* cesium calcium nickel bromide (Cs<sub>2</sub>CaNiBr<sub>6</sub>) [P-6m2, no. 187]: r2SCAN formation enthalpy -1.8 eV/atom
* rubidium manganese bromide (Rb<sub>2</sub>MnBr<sub>6</sub>) [Fm-3m, no. 225]: r²SCAN+U formation enthalpy -1.3 eV/atom
* vanadium technetium silicide (V<sub>2</sub>TcSi) [P4<sub>1</sub>22, no. 91]: r2SCAN formation enthalpy -0.7 eV/atom
* cobalt platinum sulfide (Co<sub>2</sub>PtS<sub>3</sub>) [P6<sub>3</sub>/mcm, no. 193]: r²SCAN+rVV10 formation enthalpy -0.2 eV/atom
* PbGeO3 [Pm-3m]: LDA formation enthalpy -1.7 eV/atom
* EuO<sub>2</sub>H<sub>2</sub>I [P2<sub>1</sub>/m, no. 11]: r²SCAN+rVV10 formation enthalpy -1.8 eV/atom
* Ag<sub>2</sub>KAsSe<sub>4</sub> [I-42m, no. 121]: r²SCAN+rVV10 formation enthalpy -0.4 eV/atom
* alpha-SeO<sub>2</sub>: r2SCAN formation enthalpy -0.7 eV/atom [experiment: formation enthalpy = -225 kJ/mol (298 K)]
* magnesium hafnium oxide (MgHfO<sub>3</sub>) [R3c, no. 161]: vdW-DF-cx formation enthalpy -3.3 eV/atom
* sodium vanadium nitride (NaVN<sub>2</sub>) [I-42d, no. 122]: PBE formation enthalpy -0.7 eV/atom
* barium ruthenium oxide (BaRu<sub>2</sub>O<sub>7</sub>) [C2, no. 5]: r2SCAN formation enthalpy -1.4 eV/atom
* chromium titanium vanadium nitride (CrTiV<sub>3</sub>N<sub>5</sub>) [Imm2, no. 44]: PBE formation enthalpy -1.1 eV/atom
* platinum sulfide (PtS) [P4<sub>2</sub>/mmc, no. 131]: HSEsol formation enthalpy -0.6 eV/atom [experiment: formation enthalpy = -81.6 kJ/mol (cooperite)]
* beryllium aluminum oxide (BeAl<sub>2</sub>O<sub>4</sub>) [P-3m1, no. 164]: r2SCAN formation enthalpy -3.2 eV/atom [experiment: BeAl2O4 (Pnma): formation enthalpy = -549.4 kcal/mol (298 K)]
* Mn<sub>3</sub>O<sub>6</sub>H<sub>2</sub> [C2/m, no. 12]: r²SCAN+U+rVV10 formation enthalpy -1.7 eV/atom
* BSe [P6<sub>3</sub>/mmc, no. 194]: r2SCAN formation enthalpy -0.2 eV/atom